At the PET-OMat-S (machine-learned potential) level, Mg4MnSTe4 [I-4] shows a bulk modulus B of 38 GPa.

According to PBEsol+DMFT, Cu3SeF8 [C222, No. 21] (lattice parameters set to Cu3TeF8 values) has a largest screened d-shell local moment in the paramagnetic phase of 0.000 μ_B, a maximum equal-time d-shell moment of 0.086 μ_B and a mass enhancement factor of 1.000.

At the r2SCAN+D3(BJ) level, C27H22N2O [P-1, No. 2] (at a pressure of 3 GPa) (remark: doubtful: the cell isn't fully relaxed) shows a mh* (harmonic average over directions) of 1.982 m₀.

At the DFT (LDA) level, LaOs2Hg2C [P4/mmm, No. 123] shows a softest optical mode frequency at q = 0 (negative if unstable) of 49.15 cm-1.

At the DFT-r2SCAN level, CsTl2NbSe4 [I-42m] shows an average volume per atom of 34.7 Å3/atom.

At the DFT-r2SCAN level, MoP [P-6m2, No. 187] (shear strain of +3.6% between the [11-20] and [0001] directions) shows an average nearest-neighbor distance ⟨dNN⟩ of 2.417 Å, a min. Mo–1NN distance of 2.417 Å and a distance from Mo to its farthest first-shell neighbor of 2.492 Å.

At the Stillinger-Weber (force field) level, CdHg3S2Te2 [R3m] (-2% uniaxial strain along [1-100]) shows an average volume per atom of 28.9 Å3/atom.

According to DFT-r2SCAN, hexagonal MnFeGe ([1-100] axis strained uniaxially by +3%) has a density of states N(E) averaged over approximately EF ± 0.2 eV of 0.404 states/eV per atom, a spin polarization near the Fermi level of 2.59 %, a maximum local spin moment of 3.447 μ_B, a strain energy per atom of -45.85 meV per atom and a uniaxial stress (tension positive) of 2.936 GPa.

According to DFT-PBEsol, MnGa2 [P4/mmm] has a density of states N(E) averaged over approximately EF ± 0.2 eV of 0.484 states/eV per atom, an average Fermi velocity of 4.067 10⁵ m/s, a spin polarization near the Fermi level of -4.57 % and a maximum local spin moment of 1.369 μ_B.

According to r2SCAN+SOC, La4Al3Ga [C2/m] has an enthalpy of formation of -0.51 eV per atom.

At the DFT-r2SCAN level, Zr2OsCo [R-3m, No. 166] (under biaxial strain of -1.5% in the (110) plane) (remark: not the ground state) shows a density of states N(E) averaged over approximately EF ± 0.4 eV of 0.510 states/eV per atom, a maximum local spin moment of 1.574 μ_B, a strain energy per atom of 7.168 meV per atom and an average of the two in-plane principal stresses (tension taken as positive) of -4.598 GPa.

At the MACE-MPA-0 (machine-learned potential) level, VWZn [P3m1] shows a c44 of 49.61 GPa, a νH of 0.341, a longitudinal sound speed in the polycrystalline material of 4.856 km s⁻¹, a transverse acoustic velocity vT in polycrystalline form of 2.383 km s⁻¹ and an elastic Debye temperature θD of 326.2 K.

At the HSE06+D3 level, BiSb3S2Se2Te2 [Pm] (-3.6% uniaxial strain along [100]) shows a unit-cell edge length a of 6.805 Å, a lattice constant b of 4.104 Å, a length of lattice vector c of 10.52 Å, a density of 6.118 g/cm3, an average nearest-neighbor distance ⟨dNN⟩ of 2.763 Å and a min. Se–1NN distance of 2.940 Å.

At the DFT-PBEsol level, Sr3Al2Cd4 [C2/m, No. 12] (remark: doubtful) shows a density of 5.219 g/cm3 and a lattice angle β of the conventional cell of 111.8 deg.

According to DFT-r2SCAN, Bi5As4Te [Immm] (at 3 GPa) has a calculated VBM–CBM gap of 0.00 eV.

According to DFT-HSE06, Cs2GeClBr3 [Immm, No. 71] (under biaxial strain of -3% in the (001) plane) has an electron effective mass of 0.17 m₀.